Computed values

ScZrSnC (space group P-3m1) / LDA / electronic DOS in a window of about ±0.2 eV centered on the Fermi energy: 0.441 states/eV per atom